DFT results

(1 1 0) IrVNbTi surface in F-43m, no. 216, 10.9 Å film by DFT (LDA) (remark: doubtful: it includes the strain energy of another functional's geometry) -> surface energy σ 3.04 J/m^2
Al8LaCa3 in R3m, no. 160 by DFT-r2SCAN -> density of states N(E) averaged over approximately E_F ± 0.4 eV 0.485 states/eV per atom
(0 1 0) CsHS2O7 surface in P-1, no. 2, 7.6 Å film by DFT-HSE06 -> theoretical band gap 7.17 eV
P in Amm2, neutral P vacancy (site 3 of 4), 24-atom cell by r2SCAN+D3(BJ) -> total magnetization of the cell 1 μB, highest spin magnetic moment among all atomic sites 0.280 μB
Cu3PdLa2As4 in P-4m2, no. 115, Ba substitutional on La, 1 in 8 by DFT-PBEsol -> density of states N(E) averaged over approximately E_F ± 0.4 eV 0.330 states/eV per atom
Mn2MgO8, Re substitutional on Mn in a sheet, 1 in 6 by DFT-HSE06 (remark: doubtful) -> ionisation energy 9.55 eV
Ba2CaAu in R3m by DFT-HSE06 -> theoretical band gap 0.00 eV
Pt4Rh5Fe in P4/mmm, no. 123, Ni substitutional on Pt (site 2 of 2), 25% Ni by DFT (LDA) (remark: not the ground state) -> density of states N(E) averaged over approximately E_F ± 0.4 eV 1.482 states/eV per atom, spin polarization around the Fermi energy 3.99 %, total magnetization of the cell 2.171 μB, highest spin magnetic moment among all atomic sites 2.252 μB
(1 0 0) Ga2BN2P surface in Imm2, no. 44, 6.4 Å film by DFT-HSE06 -> CBM depth below vacuum 3.23 eV
(1 0 0) Zn3Ag2Au6 surface in C2/m, no. 12, 13.9 Å film by r2SCAN+SOC -> density of states N(E) averaged over approximately E_F ± 0.2 eV 0.309 states/eV per atom
Pd2Se3 in R-3c, no. 167, neutral Se-on-Pd antisite defect, 30-atom cell, Se-rich by DFT-r2SCAN (remark: doubtful: it includes the strain energy of another functional's geometry) -> E_f 1.46 eV
beta-Si3N4 by DFT-r2SCAN -> cell length a 7.604 Å, length of lattice vector c 2.905 Å [experiment: a = 7.595 Å (β)]